Calculated properties

We ran LDA on hcp Cu [P6<sub>3</sub>/mmc] and found that its density of states within about 0.2 eV of the Fermi level is 0.312 states/eV per atom and its mean Fermi velocity is 10.22 10⁵ m/s. When WMoAgAl<sub>5</sub> [P4/mmm] (+3.6% biaxial (100) strain at constant perpendicular cell length) is calculated with r2SCAN, the density of states within about 0.2 eV of the Fermi level is 0.150 states/eV per atom, the energy relative to the unstrained cell is 39.21 meV/atom and the mean in-plane stress, positive in tension is 10.54 GPa. When RhPtAl2 [C2/m] is calculated with PW91, the density of states within about 0.2 eV of the Fermi level is 0.576 states/eV per atom and the mean Fermi velocity is 5.094 10⁵ m/s. When Cu3HgC [Pm-3m] is calculated with r2SCAN, the density of states within about 0.2 eV of the Fermi level is 0.283 states/eV per atom. We ran PBEsol on TaC [P-6m2] (at the lattice parameters of MoC) and found that its density of states within about 0.2 eV of the Fermi level is 0.667 states/eV per atom, its mean Fermi velocity is 4.401 10⁵ m/s, its shear modulus (Hill average) is 195.9 GPa, its Young's modulus (Hill average) is 515.2 GPa, its elastic constant C11 is 743.9 GPa and its elastic constant C12 is 330.6 GPa. In experiments on unstrained TaC (B1, Fm-3m), the shear modulus is 220 GPa (300 K). In experiments on unstrained TaC (Fm-3m), the Young's modulus is 550 GPa. We ran PBEsol on MnFe<sub>4</sub>Pd<sub>5</sub> [P2/m] (at the lattice parameters of MnFe<sub>4</sub>Ni<sub>5</sub>) and found that its density of states within about 0.2 eV of the Fermi level is 0.944 states/eV per atom, its spin polarisation near the Fermi level is 22.05 % and its largest spin moment on one atom is 2.484 μB. When PbZn<sub>4</sub>Se<sub>5</sub> [I4/mmm] (at p = 6 GPa) is calculated with PBEsol, the density of states within about 0.2 eV of the Fermi level is 0.197 states/eV per atom. We ran LDA on NaHgP [P4/nmm] (remark: doubtful) and found that its density of states within about 0.2 eV of the Fermi level is 0.092 states/eV per atom. We ran LAK on Ni2FeCo [Pmm2] and found that its density of states within about 0.2 eV of the Fermi level is 0.603 states/eV per atom, its mean Fermi velocity is 3.702 10⁵ m/s, its spin polarisation near the Fermi level is -61.51 % and its largest spin moment on one atom is 3.021 μB. We ran r2SCAN on antiperovskite Cr3GaN [Pm-3m] (-3.6% biaxial strain in the (001) plane, other dimensions held) and found that its density of states within about 0.2 eV of the Fermi level is 0.832 states/eV per atom, its energy relative to the unstrained cell is 64.71 meV/atom and its mean in-plane stress, positive in tension is -28.95 GPa. We ran RPBE on ordered NbAs<sub>0.5</sub>P<sub>0.5</sub> [Imm2] (uniaxially strained by -0.75% along [001]) (remark: doubtful) and found that its density of states within about 0.2 eV of the Fermi level is 0.168 states/eV per atom. We ran rVV10 on GeTi<sub>3</sub>C<sub>3</sub>Sn [P3m1] and found that its density of states within about 0.2 eV of the Fermi level is 0.575 states/eV per atom.